Calculated properties

r2SCAN meta-GGA run on Hg3Zn2Be5Te10 (I-4) finished: shear modulus of elasticity = 28 GPa, Young's modulus of elasticity = 70 GPa